{"formula": "sphalerite (ZnS)", "xc": "r2SCAN+D3(BJ)", "calculated band gap [eV]": 2.8, "observed": "band gap 3.6 eV (β, 0 K)"}
{"formula": "SiAl₂", "sg": "I4/mmm, no. 139", "xc": "GGA-PBE", "formation energy [eV per atom]": 0.1}
{"formula": "AlInMnNi", "sg": "P4/mmm, no. 123", "case": "biaxially strained by +3% in the (001) plane", "xc": "GGA-PBE", "calculated band gap [eV]": 0.0}
{"formula": "MnCoPdNi", "sg": "Pmmm, no. 47", "case": "biaxially strained by -1% in the (100) plane", "xc": "GGA-PBE", "magnetic moment [μB per atom]": 1.5}
{"formula": "ScBiO₂Te", "sg": "I4mm, no. 107", "xc": "GGA-PBE", "volume [Å³ per atom]": 19}
{"formula": "Pb₆SiC₃", "sg": "R3m, no. 160", "xc": "rev-vdW-DF2", "calculated band gap [eV]": 0.0}
{"formula": "Sr₂OsGaO₆", "sg": "Fm3̄m, no. 225", "xc": "r²SCAN", "remark": "not the ground state", "lattice constant a [Å]": 7.829, "density [g/cm³]": 7.352, "mean distance to the nearest neighbour [Å]": 2.118}
{"formula": "ZrOs₂", "sg": "P6₃/mmc, no. 194", "case": "biaxially strained by -1.2% in the (0001) plane", "xc": "r²SCAN", "density of states within about 0.4 eV of the Fermi level [states/eV per atom]": 0.815, "energy relative to the unstrained cell [meV/atom]": 7.520, "mean in-plane stress, positive in tension [GPa]": -6.022}
{"formula": "wurtzite AlP", "sg": "P6₃mc, no. 186", "xc": "GGA-PBE", "lowest optical phonon at the zone centre (negative if imaginary) [cm⁻¹]": 103.4}
{"formula": "In2PAs", "sg": "I-42d", "xc": "GGA-PBEsol", "bulk modulus [GPa]": 61}
{"formula": "Rb₂Mg₅Sn₃", "sg": "I4/mmm, no. 139", "xc": "GGA-PBEsol", "density [g/cm³]": 3.648, "mean distance to the nearest neighbour [Å]": 3.105, "lattice constant a [Å]": 4.992, "lattice constant c [Å]": 23.70, "mean distance from the Rb site to its 9 nearest neighbours [Å]": 3.816}
{"formula": "NiCdZn₂O₄", "sg": "Cm, no. 8", "xc": "GGA-PBE", "density [g/cm³]": 5.719, "mean distance to the nearest neighbour [Å]": 2.011, "lattice constant a [Å]": 12.24, "lattice constant b [Å]": 3.359, "lattice constant c [Å]": 5.865, "β of the conventional cell [°]": 118.2}